{"formula": "ordered CdS0.5Se0.5", "sg": "P3m1, no. 156", "xc": "HSE06@PBE", "calculated min. direct gap [eV]": 1.540}
{"formula": "Ta2SrO6", "case": "film with its surfaces parallel to the (010) planes, with a thickness of about 8 Å, orientation given in the ordered crystal's own axes", "xc": "sX-LDA", "calculated min. direct gap [eV]": 4.955}